{"compound": "Sn3S5Se", "space_group": "P31m", "system": "(0001) plane strained biaxially by +0.75%", "method": "PET-OMAD-S+D3(BJ) (machine-learned potential)", "min. optical phonon freq. at Γ (imag. as negative) [cm-1]": 62.59}
{"compound": "VMoS4", "space_group": "Pm", "method": "HSE06+D3(BJ)", "min. optical phonon freq. at Γ (imag. as negative) [cm-1]": 179.8}
{"compound": "NaAgPo", "space_group": "P4/nmm", "method": "SOGGA", "min. optical phonon freq. at Γ (imag. as negative) [cm-1]": 12.28}
{"compound": "RbLi2ScSb2", "space_group": "P-3m1", "method": "GGA-PBEsol", "min. optical phonon freq. at Γ (imag. as negative) [cm-1]": 57.02, "mean κ_lat (T = 300 K) [W m-1 K-1]": 0.960, "lattice contribution to the thermal conductivity normal to the c axis at 300 K [W m-1 K-1]": 1.186, "c-axis lattice thermal conductivity at 300 K [W m-1 K-1]": 0.508, "average lattice thermal conductivity of the isotopically pure crystal at 300 K [W m-1 K-1]": 0.969}
{"compound": "NaAgSe", "space_group": "P63/mmc", "method": "PET-MAD-S 1.6 (machine-learned potential)", "min. optical phonon freq. at Γ (imag. as negative) [cm-1]": -32.89}
{"compound": "Zn2Al2Se5", "space_group": "P-3m1", "method": "rVV10", "min. optical phonon freq. at Γ (imag. as negative) [cm-1]": -84.75}
{"compound": "Ga2AsBi", "space_group": "R3m", "method": "GGA-PBEsol", "remark": "metallic, and in good metals electrons carry most of the heat; the lattice part leaves out scattering by electrons, so may be too high", "min. optical phonon freq. at Γ (imag. as negative) [cm-1]": 38.22, "lattice contribution to the thermal conductivity normal to the c axis at 300 K [W m-1 K-1]": 9.141}
{"compound": "ScGaAl2N4", "space_group": "P-42m", "method": "MACE-MPA-0 (machine-learned potential)", "min. optical phonon freq. at Γ (imag. as negative) [cm-1]": 194.2}
{"compound": "Cu2Ga2Se3S", "space_group": "C2", "system": "4 GPa", "method": "DFT-LDA", "min. optical phonon freq. at Γ (imag. as negative) [cm-1]": 63.27}
{"compound": "LiAgZnSiSe3Te", "space_group": "P1", "method": "HSE", "min. optical phonon freq. at Γ (imag. as negative) [cm-1]": 48.98}
{"compound": "Na2In2S3Se", "space_group": "C2", "method": "GGA-PBEsol", "min. optical phonon freq. at Γ (imag. as negative) [cm-1]": 63.64, "orientationally averaged electronic relative permittivity εr,∞": 4.853, "static refractive index n(0) averaged over directions": 2.203}
{"compound": "SnGe3C2", "space_group": "P3m1", "system": "at 5 GPa", "method": "GGA-PBEsol", "min. optical phonon freq. at Γ (imag. as negative) [cm-1]": 60.98}
{"compound": "MgPt2Al", "space_group": "P4/mmm", "system": "on the lattice of MgAu2Al", "method": "GGA-PBEsol", "min. optical phonon freq. at Γ (imag. as negative) [cm-1]": 65.08}
{"compound": "Sr2Ca2Bi2S", "space_group": "I4/mmm", "system": "-4.5% uniaxial strain along [001], other dimensions held", "method": "GGA-PBEsol", "min. optical phonon freq. at Γ (imag. as negative) [cm-1]": 39.92}
{"compound": "CsLiPdH2", "space_group": "I4mm", "method": "GGA-PBEsol", "min. optical phonon freq. at Γ (imag. as negative) [cm-1]": -101.9}
{"compound": "CsK3Se2", "space_group": "P-4m2", "method": "r²SCAN", "min. optical phonon freq. at Γ (imag. as negative) [cm-1]": 52.53, "mean κ_lat (T = 300 K) [W m-1 K-1]": 0.792, "lattice contribution to the thermal conductivity normal to the c axis at 300 K [W m-1 K-1]": 0.875, "c-axis lattice thermal conductivity at 300 K [W m-1 K-1]": 0.625, "average lattice thermal conductivity of the isotopically pure crystal at 300 K [W m-1 K-1]": 0.793}
{"compound": "Au2Cu", "space_group": "P4/nmm", "method": "HSEsol", "min. optical phonon freq. at Γ (imag. as negative) [cm-1]": 55.12}
{"compound": "InVO4 (indium orthovanadate)", "space_group": "I4_1/a", "method": "DFT-LDA", "min. optical phonon freq. at Γ (imag. as negative) [cm-1]": 134.5}
{"compound": "Cu2Au2Ag", "space_group": "C2/c", "system": "(001) plane strained biaxially by +1.5%", "method": "GGA-PBEsol", "min. optical phonon freq. at Γ (imag. as negative) [cm-1]": 38.24}
{"compound": "Cd3Zn2S4Se", "space_group": "R3m", "method": "HSE", "min. optical phonon freq. at Γ (imag. as negative) [cm-1]": 29.41}
{"compound": "SnGe3Si6", "space_group": "Imm2", "system": "(100) plane strained biaxially by +1.5%", "method": "GGA-PBEsol", "min. optical phonon freq. at Γ (imag. as negative) [cm-1]": 53.12}
{"compound": "α-lithium iodate", "measured": "thermal conductivity = 1.27 W/(m K) (in the basal plane, 300 K), thermal conductivity = 1.27 W/(m K) (α, single crystal, in the basal plane), thermal conductivity = 0.65 W/(m K) (along c, 300 K)", "method": "GGA-PBEsol", "min. optical phonon freq. at Γ (imag. as negative) [cm-1]": 107.5, "mean κ_lat (T = 300 K) [W m-1 K-1]": 2.345, "lattice contribution to the thermal conductivity normal to the c axis at 300 K [W m-1 K-1]": 2.243, "c-axis lattice thermal conductivity at 300 K [W m-1 K-1]": 2.548, "average lattice thermal conductivity of the isotopically pure crystal at 300 K [W m-1 K-1]": 2.350}
{"compound": "Ti2Pt", "space_group": "I4/mmm", "method": "MACE-MPA-0 (machine-learned potential)", "min. optical phonon freq. at Γ (imag. as negative) [cm-1]": 156.9}
{"compound": "BiRhI6", "space_group": "C2", "method": "rVV10", "min. optical phonon freq. at Γ (imag. as negative) [cm-1]": 19.75}